DFT results

- OH-terminated α-cristobalite SiO₂(101) with 4.9 single Si-OH groups per nm², band of the O-H stretch of OH bonded to Si (one mode per cell) at the reacting site after the step O-H* + SiMe3Cl → O-SiMe2Cl* + CH4, 1.6 nm² supercell: r2SCAN+rVV10 (remark: the product may have lower forms) mean length of the stretching bonds 0.964 Å, Cartesian force constant between the bond's two atoms (along the bond) 49.0 eV/Å²